Calculated properties

crystal & space group & theory & ordinary refractive index at 589 nm & refractive index n_c at 589 nm \\
\hline
RbMgScBr6 & P-31c & r²SCAN+rVV10 shifted to the HSE06 gap & 1.81 & 1.79 \\